First-principles data

| Crystal | Case | Theory | net unpaired spin on all carbon atoms combined [electrons] | net unpaired spin on all nitrogen atoms combined [electrons] | net unpaired spin on all silicon atoms combined [electrons] |
|---|---|---|---|---|---|
| beta-Si₃N₄ | carbon replacing silicon complexed with a nitrogen-site vacancy (C_{Si}–V_{N}), S = 1/2 center of charge 0 and roughly Cs symmetry, on the N site coordinated by 3 Si at 1.73 Å on average | HSE06 hybrid DFT | 0.62 | 0.25 | 0.12 |